Simulation summary

MACE-MPA-0 (machine-learned potential) gives In3Te2S [I4/mmm] (remark: without LO-TO splitting) a highest zone-center phonon of 168 cm⁻¹.

LDA gives a 2D sheet of PtSn2VS8 (-0.8% biaxial strain in its plane) a density of states within about 0.2 eV of the Fermi level of 0.299 states/eV per atom, a spin polarisation near the Fermi level of 91.77 %, a largest spin moment on one atom of 0.855 μB, an energy relative to the unstrained cell of 1.500 meV/atom and a mean in-plane stress, positive in tension of -0.757 N/m.

PET-OMAD-S (machine-learned potential) predicts that CsAu3NI [P3m1] has a formation energy of 0.10 eV per atom.

revTPSS gives NbHf4N5 [I4/mmm] a calculated band gap of 0.00 eV.

MACE-MPA-0 (machine-learned potential) predicts that NbHf2ZrN4 [Cmmm] (+1.2% uniaxial strain along [010]) has a volume of 11.7 Å³ per atom.

PET-MAD-S 1.6+D3(BJ) (machine-learned potential) gives Zn2AsBr [P2] (-1.6% biaxial strain in the (001) plane) an energy relative to the unstrained cell of 2.771 meV/atom and a mean in-plane stress, positive in tension of -1.269 GPa.

HSE06@PBE predicts that ordered In0.75Ga0.25Se0.75S0.25 [P3m1] (-1.5% biaxial strain in the (0001) plane) has a calculated band gap of 1.43 eV.

r²SCAN predicts that V3Ni2Sr5O14 [P-3m1] has a largest spin moment on one atom of 1.610 μB.

PBEsol gives ordered Al0.5Ga0.5N [P4/mmm] (-0.5% uniaxial strain along [110]) a calculated band gap of 1.06 eV.

GLLB-SC predicts that GeSi5 [Imm2] has a calculated band gap of 0.99 eV.

EAM (force field) predicts that fluorite-type platinum dialuminide [Fm-3m] has an elastic constant C11 of 132.4 GPa, an elastic constant C12 of 112.2 GPa and an elastic constant C44 of -21.99 GPa.

PBEsol gives a sheet of Bi2Sb2Te3Se3 (+1.6% biaxial strain in its plane) an electron affinity of 5.12 eV.

LDA predicts that γ-zirconium monohydride has a density of states within about 0.2 eV of the Fermi level of 0.521 states/eV per atom and a mean Fermi velocity of 3.764 10⁵ m/s.

HSE06@PBE predicts that a 2D sheet of CdSnSe2 (+1.5% uniaxial strain along a shortest lattice vector) (remark: doubtful) has an electron affinity of 3.92 eV.

PBE predicts that yttrium orthoniobate [I-4m2] (remark: doubtful: it includes the strain energy of another functional's geometry) has a formation energy of -3.05 eV per atom.

r²SCAN predicts that marcasite-type RuAs2 [Pnnm] has a calculated band gap of 0.59 eV. Experimentally, RuAs2 (Pnnm) has a band gap of 0.8 eV.

AM05 predicts that HgMg3S2Se2 [Cmm2] has a shear modulus (Hill average) of 14.62 GPa, a Young's modulus (Hill average) of 40.11 GPa, a Poisson's ratio (Hill average) of 0.371, a longitudinal speed of sound in a polycrystal of 4.199 km/s and a transverse speed of sound in a polycrystal of 1.899 km/s.

PBE gives rutile ferrous fluoride [P42/mnm] (remark: not the ground state; doubtful: the gap is so narrow that the bands may be inverted) an electron effective mass of 5.41 electron masses.

r²SCAN predicts that Ge2Si [I-4m2] (+1% biaxial strain in the (001) plane) has a volume of 22.1 Å³ per atom.

PBEsol gives ScFe2 [Fd-3m] an elastic constant C44 of 84.27 GPa, a largest spin moment on one atom of 1.560 μB, a Poisson's ratio (Hill average) of 0.299, a longitudinal speed of sound in a polycrystal of 6.241 km/s, a transverse speed of sound in a polycrystal of 3.343 km/s and an elastic Debye temperature of 468.7 K.

PBE gives MoNb5N6 [Amm2] (-2% uniaxial strain along [010]) a lattice constant a of 5.587 Å, a lattice constant b of 2.909 Å, a lattice constant c of 15.51 Å, a density of 8.495 g/cm³, a mean distance to the nearest neighbour of 2.189 Å and a shortest distance from Nb to its first shell of neighbours of 2.190 Å.

PBE gives AgZnPt2 [P4/mmm] a bulk modulus of 172 GPa.

PBE predicts that Al2Ga4N5As [P3m1] has a density of states within about 0.4 eV of the Fermi level of 0.102 states/eV per atom.

PBEsol gives TiW4 [R-3m] a formation energy of -0.11 eV per atom.